* Sr2IrO3, (100) film, about 7 Å thick (on the ordered crystal's own axes), with Cu for the outermost Ir: optB88-vdW (remark: doubtful) spin polarisation near the Fermi level 10.32 %, largest spin moment on one atom 0.202 μB
* Cs2PtHgBr6 (space group I4/mmm), (100) surface, 7.8 Å film: HSE12 ionization potential 6.8 eV
* La2Pd4Al3Si (space group P-4m2, #115): r2SCAN density of states within about 0.4 eV of the Fermi level 0.591 states/eV per atom
* Cs4TlCl5 (space group I4): HSE06 volume 42 Å³ per atom
* TiTaSb (space group I4/mmm, #139), (100) facet, 4.0 Å film: PBEsol density of states within about 0.2 eV of the Fermi level 1.333 states/eV per atom
* W3MoSe7Te (space group Pm, #6), neutral tellurium antisite on the selenium site (site 6 of 7), 24-atom cell: rVV10 calculated widest gap near the Fermi level 0.816 eV, calculated gap between filled and empty levels 0.816 eV
* Ta4V4Pd (space group Cm): PBEsol volume 15 Å³ per atom
* K3BAs2 (space group C2/c, #15), (110) facet, 6.3 Å film: LDA electron affinity 2.0 eV
* CaCoGa4 (space group P21/m): HSE06 density of states within about 0.4 eV of the Fermi level 0.386 states/eV per atom
* Ta7Nb9 (space group Pm-3m): HISS density of states within about 0.4 eV of the Fermi level 1.128 states/eV per atom
* Mn2Fe2PdNi5 (space group Pmmm): SevenNet-l3i5 (machine-learned potential) volume 12 Å³ per atom
* VO (space group P4/nmm, #129), neutral hydrogen at an interstitial site, 32-atom cell, O-rich: PBEsol (remark: doubtful: the cells may differ in a second way, such as a distortion that only some of them made, so their differences needn't come from the stated change) defect formation energy 1.4 eV
* YPt2GaGe (space group P4/nmm), (100) surface, 6.2 Å film: HISS calculated band gap 0.0 eV
* LaNiGe3 (space group I4mm), (100) surface, 6.6 Å film: r2SCAN surface energy 0.9 J/m²
* GeSi6C (space group Amm2, #38), phosphorus incorporated on the silicon sublattice (next to 1 C), 1 in 24: PET-OMAD-S (machine-learned potential) substitution energy 0.3 eV
* K2PdS2 (space group Cmc21): r2SCAN mean electron mass 0.80 electron masses
* bcc Au: r2SCAN lattice constant a 3.278 Å
* V10CuAu (space group C2/m): rSCAN density of states within about 0.4 eV of the Fermi level 1.010 states/eV per atom
* Sc3RhNi2 (space group P4/mmm), (110) surface, 8.9 Å film: BEEF-vdW density of states within about 0.2 eV of the Fermi level 0.631 states/eV per atom
* TlCu3Se2 (space group C2/m, #12), (100) facet, 13.8 Å film: HISS+SOC calculated band gap 1.1 eV
* CdZn4S2Te3 (space group Cm, #8): PET-OMat-S (machine-learned potential) volume 27 Å³ per atom
* HfZrGe2 (space group Pmc2_1, #26), lead incorporated on the germanium sublattice (next to 2 Ge, 4 Hf and 3 Zr), 1 in 16: HSE06 density of states within about 0.4 eV of the Fermi level 0.239 states/eV per atom
* β-cristobalite SiO2 (space group I-42d, #122), chromium incorporated on the silicon sublattice, 1 in 16: r2SCAN substitution energy 3.8 eV
* ScSi2 (space group C2/c, #15), hafnium incorporated on the scandium sublattice, 1 in 16: r2SCAN lattice constant a 5.216 Å, lattice constant b 5.218 Å, lattice constant c 15.07 Å, mean distance from the doped site to its 10 nearest neighbours 2.808 Å, change in volume per atom -0.432 %